Simulation summary

According to DFT (LDA), monoclinic CrSeI (P21/m) (remark: doubtful) has a mh* (harmonic average over directions) of 2.035 m_e.

According to PBEsol+D3(BJ), orthorhombic K2SBr3Cl3 (Fmm2) (remark: doubtful) has a mh* (harmonic average over directions) of 0.873 m_e.

According to r2SCAN+D3(BJ), a 2D form of trigonal BiSeBr (bismuth selenide bromide) (P3m1) (4 layers) has a mh* (harmonic average over directions) of 1.364 m_e.

At the HLE17 level, orthorhombic Ba3CaTe4 (Cmmm) shows a mh* (harmonic average over directions) of 0.511 m_e.